PBEsol gives CuScS2 [#122] (at the lattice parameters of CuInS2) a lowest zone-centre optic mode frequency (negative when imaginary) of 64.42 cm⁻¹. MACE-MPA-0 (machine-learned potential) predicts that Mn3Rh [Pm-3m] (+2.25% biaxial strain in the (001) plane) has a lowest zone-centre optic mode frequency (negative when imaginary) of 115.9 cm⁻¹. PBEsol gives SrNiBr6 [#166] (at the lattice parameters of RaNiBr6) a lowest zone-centre optic mode frequency (negative when imaginary) of -29.69 cm⁻¹. r2SCAN gives B7P2Bi3Sb2 [#160] (P = 5 GPa) a lowest zone-centre optic mode frequency (negative when imaginary) of 42.84 cm⁻¹. HSE06 gives MnFe2Ni3 [P4/mmm] (remark: doubtful: the result may have an error that comes from the set-up or the analysis) a lowest zone-centre optic mode frequency (negative when imaginary) of -312.1 cm⁻¹. HSE06 gives FrK2F3 [P-3m1] (+2.4% uniaxial strain along [0001]) a lowest zone-centre optic mode frequency (negative when imaginary) of 46.43 cm⁻¹. r2SCAN predicts that In2AlGaS4 [#121] has a lowest zone-centre optic mode frequency (negative when imaginary) of -65.14 cm⁻¹. PET-OMAD-S (machine-learned potential) predicts that Hf2TiTe3H6 [#8] has a lowest zone-centre optic mode frequency (negative when imaginary) of 118.0 cm⁻¹. PET-OMAD-S (machine-learned potential) gives La2Ge2Te [#166] a lowest zone-centre optic mode frequency (negative when imaginary) of 83.29 cm⁻¹. LDA predicts that CsKAsH [#156] (remark: doubtful: it relaxed to a cell whose proportions differ from the given one's by over 8%) has a lowest zone-centre optic mode frequency (negative when imaginary) of 56.80 cm⁻¹. SevenNet-l3i5 (machine-learned potential) predicts that Na2YBiO4 [#10] has a lowest zone-centre optic mode frequency (negative when imaginary) of 62.26 cm⁻¹. PBEsol gives RaIn2H6 [#160] a lowest zone-centre optic mode frequency (negative when imaginary) of -334.8 cm⁻¹, a direction-averaged optical dielectric constant of 4.330, a mean long-wavelength refractive index of 2.081 and a Δn (ne − no) of -0.090. GFN1-xTB (tight binding) gives PbSi6C [#156] a lowest zone-centre optic mode frequency (negative when imaginary) of 18.11 cm⁻¹. PBEsol gives Ti4TaCo3 [#123] (+1.6% axial strain in the [110] direction) a lowest zone-centre optic mode frequency (negative when imaginary) of 64.73 cm⁻¹. PET-MAD-S 1.6 (machine-learned potential) predicts that In3Ga2AlSb6 [#156] has a lowest zone-centre optic mode frequency (negative when imaginary) of 25.31 cm⁻¹, a directionally averaged lattice thermal conductivity κL at 300 K of 9.553 W/mK, a κph(300 K) perpendicular to the c axis of 11.10 W/mK, a lattice contribution to the c-axis thermal conductivity at 300 K of 6.458 W/mK and a mean phonon thermal conductivity κph at 300 K, excluding phonon-isotope scattering of 9.658 W/mK. rVV10 predicts that 3R-NbS2 [#160] (+4.5% [11-20]/[0001] shear strain) has a lowest zone-centre optic mode frequency (negative when imaginary) of 200.5 cm⁻¹. r2SCAN predicts that Ba2LaNbO6 [#87] (-0.8% axial strain in the [100] direction) has a lowest zone-centre optic mode frequency (negative when imaginary) of -47.23 cm⁻¹. HSE06 gives ScCuSe2 [R-3m] a lowest zone-centre optic mode frequency (negative when imaginary) of 64.73 cm⁻¹. PBEsol predicts that Cd6Te5Se [#8] ((010) biaxial strain, ε = +2.25%) has a lowest zone-centre optic mode frequency (negative when imaginary) of 27.07 cm⁻¹. r2SCAN gives GeSi2 [I41/amd] a lowest zone-centre optic mode frequency (negative when imaginary) of 111.0 cm⁻¹, a directionally averaged lattice thermal conductivity κL at 300 K of 71.56 W/mK, a κph(300 K) perpendicular to the c axis of 80.84 W/mK and a mean phonon thermal conductivity κph at 300 K, excluding phonon-isotope scattering of 83.98 W/mK. HSE06 gives Fe2CoSi [F-43m] (on the lattice of Fe2CoGe) (remark: doubtful: the run may have ended in a false, metastable or unconverged electronic or spin state) a lowest zone-centre optic mode frequency (negative when imaginary) of -392.9 cm⁻¹. r2SCAN gives PdCo2InSb [#156] a lowest zone-centre optic mode frequency (negative when imaginary) of 82.20 cm⁻¹. MACE-MPA-0 (machine-learned potential) gives AsPO4 [#63] (remark: doubtful: it relaxed to a cell whose proportions differ from the given one's by over 8%) a lowest zone-centre optic mode frequency (negative when imaginary) of -38.99 cm⁻¹. PET-MAD-S 1.6 (machine-learned potential) gives Mg3Zr2 [#166] ((0001) biaxial strain, ε = +2%) a lowest zone-centre optic mode frequency (negative when imaginary) of 58.66 cm⁻¹. r2SCAN predicts that ScGaN2 [#156] has a lowest zone-centre optic mode frequency (negative when imaginary) of 150.6 cm⁻¹. SevenNet-0 (machine-learned potential) gives trigonal BaSi2 [P-3m1] (-1.5% biaxial strain in the (10-10) plane) a lowest zone-centre optic mode frequency (negative when imaginary) of 51.12 cm⁻¹. MACE-MPA-0 (machine-learned potential) predicts that PtLi2Cu4 [#139] has a lowest zone-centre optic mode frequency (negative when imaginary) of 51.72 cm⁻¹. MACE-MPA-0 (machine-learned potential) predicts that Co2Al2SnSi [#74] has a lowest zone-centre optic mode frequency (negative when imaginary) of 94.75 cm⁻¹. PBEsol gives La3Ga2 [#139] a lowest zone-centre optic mode frequency (negative when imaginary) of 45.97 cm⁻¹. HSE06+D3 gives CaN2Cl2 [#12] ((001)-plane biaxial strain: +2.4%, cell clamped out of plane) a lowest zone-centre optic mode frequency (negative when imaginary) of 23.61 cm⁻¹. r2SCAN predicts that Mg4LaCd [#123] has a lowest zone-centre optic mode frequency (negative when imaginary) of 66.27 cm⁻¹. rVV10 gives AgAuS [#11] ((100) biaxial strain, ε = +1%) a lowest zone-centre optic mode frequency (negative when imaginary) of 10.61 cm⁻¹.